Simulation summary

DFT (LDA) run on W2N3 [P63/mmc], F substituting for N (6-fold site), 16.7% F finished: density of states within about 0.4 eV of the Fermi energy = 0.493 states/eV per atom
DFT-PBEsol run on Zr3TiN [C2/m] finished: density of states within about 0.4 eV of the Fermi energy = 0.986 states/eV per atom
HSE06+D3(BJ) run on CuAu-ordered copper aluminum selenide finished: calculated width of the largest electronic gap close to EF = 2.145 eV, calculated HOMO-LUMO energy gap ΔEHL = 2.145 eV [experiment: CuAlSe2 (phase not stated): band gap = 2.72 eV (78 K, direct, A transition, absorption)]
AM05 run on Y2PdGa2 [C2/m], Zn substituting for Ga (4-fold site), 25% Zn finished: density of states within about 0.4 eV of the Fermi energy = 0.771 states/eV per atom
PET-MAD-S 1.6 (machine-learned potential) run on KNaHg2Br6 [R-3] (remark: without LO-TO splitting) finished: ω_max(Γ) = 171 1/cm
optB86b-vdW run on PdTeI [P4_2/mmc], sulfur-for-tellurium substitution, 1-in-8 replacement (remark: doubtful) finished: density of states within about 0.4 eV of the Fermi energy = 0.470 states/eV per atom
r2SCAN+D4+SOC run on BaTeI [Immm] (remark: doubtful: it includes the strain energy of another functional's geometry) finished: formation energy = -1.86 eV atom⁻¹
DFT-HSE06 run on CrB-type tungsten monoboride, phosphorus-for-boron substitution, with 25% phosphorus finished: density of states within about 0.4 eV of the Fermi energy = 0.327 states/eV per atom
GAM run on BaCu2Si [Pmmn], (1 0 0) surface plane, 4.2 Å slab finished: calculated band gap = 0.00 eV
DFT (LDA) run on Mn6CoPt [P4/mmm], iridium-for-cobalt substitution, 1-in-4 replacement (remark: doubtful) finished: density of states within about 0.4 eV of the Fermi energy = 1.499 states/eV per atom, spin polarization near EF = 4.62 %, net μ_spin per cell = 7.713 μ_B, maximum atom-resolved spin moment = 0.882 μ_B
MS1 run on GeSi4 [I4_1/amd], (0 0 1) surface plane, 20.5-Å-thick slab passivated with hydrogen finished: electron affinity (EA) = 3.80 eV
DFT-r2SCAN run on HfTiSi [P31m], vanadium-for-titanium substitution, 1-in-9 replacement finished: density of states within about 0.4 eV of the Fermi energy = 0.529 states/eV per atom
DFT-r2SCAN run on Sc6PtSe5 [C2/m], neutral missing selenium atom (site 3 of 3), 36-site supercell finished: average outward movement of the atoms coordinating the defect site = -0.004 Å, largest host-atom relaxation distance = 0.036 Å
DFT-HSE06 run on Hf6CN [P-31c] finished: density of states within about 0.4 eV of the Fermi energy = 0.519 states/eV per atom
DFT-HSE06 run on HgGa2S2Se2 [C2], neutral missing gallium atom (site 2 of 2), 35-site supercell (remark: doubtful) finished: calculated width of the largest electronic gap close to EF = 1.181 eV
DFT-PBEsol run on RbSiH3 [P21/m], neutral H vacancy (site 2 of 2), 30-atom cell finished: calculated HOMO-LUMO energy gap ΔEHL = 0.236 eV
DFT-r2SCAN run on CuAgGa4As2Te4 [C222] finished: bulk modulus B0 = 57 GPa
PET-OMAD-S (machine-learned potential) run on Lu5ScAl2N [I4mm] finished: volume = 21.2 Å³ per atom
DFT-r2SCAN run on Ti2Pd9Al [P4/mmm], lead-for-aluminum substitution, 1-in-4 replacement finished: cell length a = 3.902 Å, c = 11.72 Å, doped-site bond distance d_avg, averaged over the 12 nearest neighbours = 2.843 Å, lattice volume change on a per-atom basis = 1.353 %
DFT-HSE06 run on Hf5Co2Au [I4/mcm], copper-for-gold substitution, 1-in-4 replacement finished: density of states within about 0.4 eV of the Fermi energy = 0.628 states/eV per atom
r2SCAN+SOC run on Ti2TaRuAl4 [Pmm2], neutral missing aluminum atom (site 1 of 4), 32-site supercell finished: density of states within about 0.4 eV of the Fermi energy = 0.646 states/eV per atom
DFT-HSE06 run on Zr2N2O [I4/mmm] finished: calculated direct gap Eg,dir = 3.063 eV
PBEsol+DMFT run on TaCrGe, (10-10) film, about 12 Å thick (on the ordered crystal's own axes), with Zr for the outermost Ta finished: maximum dynamically screened moment of a d shell in the paramagnetic state = 2.225 μ_B, highest instantaneous on-site magnetic moment of the d electrons = 2.882 μ_B
DFT-r2SCAN run on SrAuP [P-6m2] finished: density of states within about 0.2 eV of the Fermi energy = 0.137 states/eV per atom
HISS run on ZrPdSb [Pnma] finished: density of states within about 0.4 eV of the Fermi energy = 0.337 states/eV per atom
DFT-PBEsol run on Sc6GaZn [Amm2] finished: density of states within about 0.4 eV of the Fermi energy = 1.356 states/eV per atom
HSE12 run on TiCrIrZn [F-43m] finished: calculated band gap = 0.00 eV
DFT-PBEsol run on MnAl4 [I4/m], (1 1 0) surface plane, 13.2 Å slab finished: surface energy σ = 1.54 J/m2
DFT-PBEsol run on Zr3GeO8 [I-42m], Li substituting for Ge, 1 in 4 finished: net μ_spin per cell = 2.999 μ_B, maximum atom-resolved spin moment = 0.276 μ_B
HISS run on YCo2Zn [R3m], (11-20) surface plane, 6.0 Å slab finished: magnetization M = 0.83 μB per atom
PBEsol+DMFT run on TiMnSb [P4/nmm] finished: calculated band gap = 0.00 eV
DFT-r2SCAN run on Zr2TiAl3 [P63/mmc], (10-10) surface, 4.7 Å film finished: surface energy σ = 1.71 J/m2